DFT (r2SCAN) predicts that interstitial H in amorphous InGaZnO4 of low density (5.53 g/cm³) (charge -1, as a hydroxyl whose O is bonded to Zn at 1.93 Å, Zn at 1.98 Å, with the next O 2.01 Å from H) (remark: a learned potential made the glass; this method's wavenumbers just missed their lab check) has a harmonic O-H stretch wavenumber of 3576 cm-1, a O-H bond length of 0.973 Å and a Bader charge of H of 0.59 e.